Calculated properties

transition-state theory on HSE06-D3(BJ)//r2SCAN+rVV10 run on α-cristobalite SiO₂(101) surface with 4.9 Si-H groups per nm², MoOCl4 adsorbed, 1.63 nm² slab cell, gas phase at 10 Pa (remark: not checked against measurements) finished: log10 of the equilibrium fractional coverage of the molecular (non-dissociated) precursor state at 250 °C, ignoring its reactions = -7.0